Crystal  Case  Theory  Remark  a$_{iso}$(²⁷Al) [MHz]  ²⁷Al anisotropic hyperfine constant b (A∥ = a + 2b) [MHz]
wurtzite AlN  defect pair of a substitutional calcium impurity at the aluminum site and a substitutional magnesium impurity at the aluminum site, charge -1, spin 1/2, about Cs symmetry, nucleus: Al with 4 N at 1.86 to 1.89 Å, 1.86 Å from the atom with the most spin, mean of 2 alike  r2SCAN on HSE06 geometries  the isotropic part lacks core polarization  -28.6  0.69